With r2SCAN+U, we obtain for the (011̄2) surface plane of trigonal CrMoO₃ in P3̄ a surface energy of 1.5 J/m2.
Calculations on the (111) surface plane of orthorhombic AsRb₃S₃Te in Pnma with r2SCAN yield a surface energy of 0.2 J/m2.
Calculations on the (110) surface of BiThPaO6 in Imm2 with r2SCAN yield a surface energy of 0.7 J/m2.
Calculations on the (101̄7) surface plane of rhombohedral Co₉Si in R3̄m with r2SCAN yield a surface energy of 2.5 J/m2.
With r2SCAN, we obtain for the (10-17) surface of Ba2Mg(NH2)6 in R-3 (remark: perhaps lowered by a distortion) a surface energy of 0.1 J/m2.
With r2SCAN, we obtain for the (010) surface plane of orthorhombic Fe₂HRh₂ in Cmce a surface energy of 1.4 J/m2.
With r2SCAN, we obtain for the (011) surface plane of triclinic Mg₂NNbO₅Ti in P1 a surface energy of 1.2 J/m2.
Calculations on the (010) surface plane of β-boric oxide in Cmc2₁ with r2SCAN yield a surface energy of 0.6 J/m2. When B2O3 (phase not stated) is measured, the mean surface energy is 0.096 J/m² (solid).
Calculations on the (110) surface plane of orthorhombic CoLaSi₂ in Cmcm with r2SCAN yield a surface energy of 1.4 J/m2.
Calculations on the (110) surface plane of orthorhombic C₂F₅N₂Sb in Cmcm with r2SCAN+rVV10 yield a surface energy of 0.2 J/m2.
Calculations on the (303̄1) surface plane of hexagonal AcGe₃V in P6₃/mmc with PBEsol yield a surface energy of 1.3 J/m2.
Calculations on the (201̄) surface plane of monoclinic AlCdSbSe in Cc with r2SCAN+rVV10 yield a surface energy of 0.6 J/m2.